First-principles data

At the PBEsol level, the (100) monoclinic Sc5CO5 surface in C2/m, no. 12 (9.4 Å slab) shows a work function Φ of 2.19 eV.
At the N12 level, the (110) tetragonal CoPd2Al3 surface in P4/mmm, no. 123 (8.2 Å slab) shows a work function Φ of 4.60 eV.
According to PBEsol, the (110) tetragonal AgCu2Al surface in P4mm, no. 99 (4.3 Å slab) has a work function Φ of 4.67 eV.
According to PBEsol, a (100) thin film of Ti2Nb3Ru5 (~13 Å slab cut parallel to {211} of the cubic parent structure, with Al occupying the outermost Ru sites) has a work function Φ of 4.35 eV.